DFT results

With r²SCAN, we obtain for interstitial O at the coincidence interface of Al3Sc(111) with Si-terminated 3C-SiC(111) (most stable site, one solute atom per 1.16 nm², matched at 4:13 surface cells, rotated by 13.9°, SiC strained by 4.1% and 4.1%) (remark: an idealized interface, with no sites tried inside the SiC) a shortest O-Si distance from the solute of 1.72 Å, a shortest O-Al distance from the solute of 1.87 Å, a shortest O-Sc distance from the solute of 2.17 Å, a Bader charge of the O solute of -1.81 e and a Voronoi volume of the O solute of 11.2 Å³.
Calculations on interstitial O at the coincidence interface of C54 TiSi2(001) with two sheets of graphene (most stable site, one solute atom per 0.59 nm², matched at 1:4 surface cells, rotated by 0.1°, graphene strained by -2.8% and -3.4%, with a the shortest axis and c the longest) with r²SCAN+rVV10 (remark: an idealized interface, with no sites tried inside the graphene) yield a shortest O-Si distance from the solute of 1.75 Å, a shortest O-Ti distance from the solute of 2.07 Å, a Bader charge of the O solute of -1.65 e and a Voronoi volume of the O solute of 12.3 Å³.
Calculations on interstitial O at the coincidence interface of tetragonal MoSi2(110) with two sheets of graphene (most stable site, one solute atom per 0.71 nm², matched at 4:13 surface cells, rotated by 13.9°, graphene strained by 2.1% and 1.8%) with r²SCAN+rVV10 (remark: an idealized interface, with no sites tried inside the graphene) yield a shortest O-Si distance from the solute of 1.77 Å, a shortest O-Mo distance from the solute of 2.29 Å, a Bader charge of the O solute of -1.61 e and a Voronoi volume of the O solute of 12.9 Å³.
Calculations on interstitial O at the coincidence interface of C54 TiSi2(001) with Si-terminated 3C-SiC(111) (most stable site, one solute atom per 0.59 nm², matched at 3:7 surface cells, rotated by 10.7°, SiC strained by 1.6% and 1%, with a the shortest axis and c the longest) with r²SCAN (remark: an idealized interface, with no sites tried inside the SiC) yield a shortest O-Si distance from the solute of 1.66 Å, a shortest O-Ti distance from the solute of 2.09 Å, a Bader charge of the O solute of -1.71 e and a Voronoi volume of the O solute of 11.1 Å³.
Calculations on O at the coincidence interface of Ru(0001) with β-Si3N4(0001) (most stable site, one solute atom per 1.58 nm², matched at 25:3 surface cells, rotated by 30°, Si3N4 strained by 2.6% and 2.6%) with r²SCAN (remark: an idealized interface, with no sites tried inside the Si3N4) yield a shortest O-Si distance from the solute of 1.65 Å, a shortest O-Ru distance from the solute of 2.00 Å, a Bader charge of the O solute of -1.34 e and a Voronoi volume of the O solute of 10.5 Å³.
Calculations on interstitial O at the coincidence interface of B20 CoSi(001) with Ru(0001) (ground-state site, 1 solute atom / 0.96 nm², 5:15 surface-cell match, in-plane rotation 11.6°, strain in Ru 2.5% and -1.4%) with r²SCAN (remark: an idealized interface, with no sites tried inside the Ru; may not be fully relaxed; the host has moments that may be an artifact; the interface was relaxed in a higher electronic state) yield a shortest O-Si distance from the solute of 1.71 Å, a shortest O-Co distance from the solute of 1.85 Å, a shortest O-Ru distance from the solute of 2.13 Å, a Bader charge of the O solute of -1.56 e and a Voronoi volume of the O solute of 9.7 Å³.
With r²SCAN, we obtain for O at the Rh(111)/3C-SiC(111) coincidence interface with Si-terminated SiC (solute at its lowest-energy site, one per 0.75 nm², with SiC strained 0.7% and 0.7% to fit a 4:3 surface-cell match at 30° rotation) (remark: an idealized interface, with no sites tried inside the SiC) a shortest O-Si distance from the solute of 1.66 Å, a shortest O-Rh distance from the solute of 2.04 Å, a Bader charge of the O solute of -1.31 e, a Hirshfeld magnetic moment of the O solute of 0.00 μB and a Voronoi volume of the O solute of 13.7 Å³.
With r²SCAN, we obtain for interstitial O at the metastable form of the coincidence interface of Si-terminated NiSi2(111) with N-terminated TiN(111) (most stable site, one solute atom per 0.88 nm², matched at 7:12 surface cells, rotated by 10.9°, TiN strained by -2.8% and -2.8%) (remark: an idealized interface, with no sites tried inside the TiN; the clean interface may be only metastable) a shortest O-Si distance from the solute of 1.62 Å, a shortest O-Ni distance from the solute of 2.08 Å, a Bader charge of the O solute of -1.64 e and a Voronoi volume of the O solute of 11.6 Å³.